Calculations on the reaction Cu(CH3C(CH2)CH3)* → Cu* + CH3C(CH2)CH3* on Al/Cu-terminated η2-CuAl(001) (axes b < c < a) with rev-vdW-DF2 yield a Cu-C distance in the transition state (breaking bond) of 3.35 Å, a magnitude of the transition state's imaginary frequency (rigid slab) of 56 cm-1, a net Bader charge on the adsorbate in the transition state of -0.75 e and a zero-point correction to the forward barrier of -0.03 eV.